Sc2Cu3Ga (R-3m), Si_Ga defect, 1-in-4 replacement
functional: DFT (PBEsol)
density of states within about 0.4 eV of the Fermi level: 0.815 states/eV per atom

La3RhAg2In3 (P-62m), (10-10) face, 13.0 Å thick
functional: r²SCAN+SOC
work function: 2.68 eV

Hf6CN2 (P-31m)
functional: DFT (PBEsol)
density of states within about 0.4 eV of the Fermi level: 0.704 states/eV per atom

ZrCu6Ga6 (C2/m), Cu_Ga^{0} defect (site 3 of 3), simulation box of 26 atoms
functional: DFT (PBEsol)
density of states within about 0.4 eV of the Fermi level: 0.294 states/eV per atom